| Formula | Symmetry | Theory | Result |
|---|---|---|---|
| YZrAu4Zn2 | P4/mmm | DFT (r2SCAN) | field gradient Vzz (Au) -2.80 ×10²¹ V/m²; field gradient's asymmetry (Au) 0.52; quadrupole coupling size (Au) 37.1 MHz; highest NQR line (Au) 19.4 MHz |
| AuBaGe2 | Cmcm | DFT (r2SCAN) | field gradient Vzz (Au) 8.32 ×10²¹ V/m²; field gradient's asymmetry (Au) 0.07 |
| Ga2AuLa | Cmcm | DFT (r2SCAN) | field gradient Vzz (Au) 2.41 ×10²¹ V/m²; field gradient's asymmetry (Au) 0.71 |
| PtPdNi | Cmcm | DFT (r2SCAN) | field gradient Vzz (Pt) -8.80 ×10²¹ V/m²; field gradient's asymmetry (Pt) 0.23 |
| Sn4IrRh3La2 | P-4m2 | DFT (r2SCAN) | field gradient Vzz (Ir) 0.71 ×10²¹ V/m²; field gradient's asymmetry (Ir) 0.00 |
| AuBa6P2 | C2/m | r2SCAN+rVV10 | field gradient Vzz (Au) 18.5 ×10²¹ V/m²; field gradient's asymmetry (Au) 0.28; quadrupole coupling size (Au) 245 MHz; highest NQR line (Au) 124 MHz; field gradient's asymmetry (P) 0.06 |
| Pt2PdMn | I4/mmm | DFT (r2SCAN) | field gradient Vzz (Pt) 2.08 ×10²¹ V/m²; field gradient's asymmetry (Pt) 0.00 |
| (O2)RhF5 | C2/m | r2SCAN+rVV10 | field gradient Vzz (Rh) 6.66 ×10²¹ V/m²; field gradient's asymmetry (Rh) 0.60; field gradient Vzz (O) -10.7 ×10²¹ V/m²; field gradient's asymmetry (O) 0.93; quadrupole coupling size (O) 6.65 MHz; highest NQR line (O) 1.78 MHz |
| Pt2Ru2La5 | Cmce | DFT (r2SCAN) | field gradient Vzz (Pt) -7.33 ×10²¹ V/m²; field gradient's asymmetry (Pt) 0.16 |
| Ir2USi2 | I4/mmm | DFT (r2SCAN) | field gradient Vzz (Ir) -9.47 ×10²¹ V/m²; field gradient's asymmetry (Ir) 0.00; quadrupole coupling size (Ir) 187 MHz; highest NQR line (Ir) 93.4 MHz; field gradient Vzz (Si) 0.98 ×10²¹ V/m² |
| Au2Ag3Pd3 | Immm | DFT (r2SCAN) | field gradient Vzz (Au) 1.59 ×10²¹ V/m²; field gradient's asymmetry (Au) 0.21; quadrupole coupling size (Au) 21.0 MHz; highest NQR line (Au) 10.6 MHz |
| IrBaO3 | Cmcm | DFT (r2SCAN) | field gradient Vzz (Ir) 5.21 ×10²¹ V/m²; field gradient's asymmetry (Ir) 0.52 |